Computed values

We ran RPBE on Zn at the Σ9 (221)[1-10] symmetric tilt grain boundary in fcc Rh (one solute atom per 0.87 nm²) (remark: only its sign in r2SCAN was checked against measurements) and found that its Rice-Wang change in work of separation per solute atom, solute at its most stable site on either fracture surface (negative if embrittling) is -0.67 eV.
We ran rev-vdW-DF2 on an ordered monolayer of the phosphonic acid C12H24F3O3P (R-PO(OH)2 → RPO3H* + ½ H2, R = 12,12,12-trifluorododecyl) on bare Ta(110) (3.72 molecules per nm², 2 per cell) and found that its number of gauche torsions along the tails, N_g is 0 per cell, its average number of bonds between adsorbate and surface, N_b is 3 per molecule and its average distance from the adsorbate's O to the surface Ta atoms it is bonded to is 2.24 Å.
We ran optB88-vdW//rev-vdW-DF2 on the reaction Ir(EtCp)(CO)2* → Ir(cyclo[C(CHCH3)CHCHCHCH])(CO)2* + H* on Ir(111) precovered with 5.6 CO per nm² (1.61 nm² cell) (remark: the same calculation in rev-vdW-DF2 missed its lab check on clean surfaces' barriers; any barrier to entering the layer is left out) and found that its apparent activation energy relative to the gas-phase reactant is -1.87 eV.
When the ligand transfer Cl* + Al(CH3)3 → CH3* + AlCl(CH3)2, which hands CH3 to a top Ga atom (originally bonded to 3 N and 2 Cl) on 3/4-ML Cl-covered GaN(0001) (ML = one Cl per top Ga) (simulation cell with a 1.05 nm² cross-section parallel to the surface) is calculated with rev-vdW-DF2//r2SCAN+rVV10 (remark: r2SCAN+rVV10 missed its lab check on barriers; the polar slab has an unscreened field; the saddle may be that of another motion), the activation energy from the initial state is 0.84 eV, the TS energy relative to separated reactants is 0.43 eV, the barrier for the reverse step, starting from the adsorbed products is 1.21 eV and the overall activation barrier including product desorption (maximum energy increase from any state to a subsequent one) is 0.84 eV.
When a surface Hf atom (bonded to 6 O, and to O of the adsorbate; 0.8 Å below the adsorbate-free surface's top heavy atom) beside intact adsorbed Si(OEt)4 on bare (-111) surface of monoclinic HfO2 (at a coverage of 0.76/nm²) is calculated with HSE06 ΔSCF on r2SCAN+rVV10 geometries (remark: its lab check passed, but had no case like this; less sure for a transition metal in a compound), the Hf 4f7/2 binding energy shift relative to the substrate peak is -0.13 eV.
We ran PW6B95-D3(BJ)//ωB97X-D3(BJ) on gaseous Ni(EtCp)(CH3) (remark: the singlet is spin-contaminated, so the true gap may be twice this) and found that its singlet–triplet gap (E_S − E_T) is 35.8 kJ mol⁻¹.
We ran r2SCAN+rVV10 on the reaction Si-N + H2 → Si-H + H-N of one molecule with one Si-N bond in amorphous Hf2Si2O5N2 (at one 1.71 Å bond picked for a low transition state, with the attacked Si bonded to 2 O and 2 N, and the leaving N to 1 Si and 3 Hf at angles of 84°, 123° and 134° to the bond, in the product) (remark: a learned potential made the glass; other bonds change too; the attacked bond doesn't fully break) and found that its Si···N separation of the attacked centre and the leaving atom is 1.81 Å, its r(Si_attacked–H_mol) for the molecule's attacking atom is 1.74 Å, its H(attacking)–H(transferred) distance is 3.12 Å and its distance between the leaving N and the transferred H is 1.04 Å.
We ran rev-vdW-DF2 on the reaction Si2Cl6* → 2 SiCl3* on Ni-terminated δ-Ni2Si(100) (axes b < a < c) precovered with 3.8 Cl per nm² (1.05 nm² cell) (remark: this method missed its lab check on clean surfaces' barriers; the layer rearranges into a higher form than its reference, and a lower one may exist; the barrier may be too high, as the path starts above the reactants' lowest state; the surface itself rearranges; only an estimate, as no saddle converged) and found that its transition-state energy relative to the adsorbed reactant is 0.50 eV.